First-principles data

A Si dangling bond (backed by two Ge and one Si) with Sb in place of the Si (charge 0; 0.2 Å into the Si0.75Ge0.25 from the Si0.75Ge0.25/SiO2 interface at the channel's lower face; nearest its centre are Sb at 0.0 Å, Ge at 2.6 Å and Ge at 2.6 Å) in a stack of HfO2/SiO2 on strained Si0.75Ge0.25(001) lattice-matched in plane to Si was studied in PBEsol on HSE06 geometries (remark: atoms' shifts narrowly missed their lab check; one small model of the interface; the alloy is an ordered stand-in), where its mean initial-state Ge 2p core-level shift (CLS) in binding energy due to the defect for 2 atoms at 2.6 Å from its centre equals 0.08 eV, its defect-induced initial-state ΔE_B(Si 2p) for one atom at a distance of 2.6 Å from the defect center equals 0.07 eV, its defect-induced initial-state ΔE_B(O 1s) for one atom at a distance of 3.3 Å from the defect center equals -0.01 eV, its mean initial-state O 1s core-level shift (CLS) in binding energy due to the defect for 3 atoms at 3.4 Å from its centre equals 0.02 eV, its defect-induced initial-state ΔE_B(Si 2p) for one atom at a distance of 3.4 Å from the defect center equals 0.04 eV and its defect-induced initial-state ΔE_B(O 1s) for one atom at a distance of 3.6 Å from the defect center equals 0.01 eV.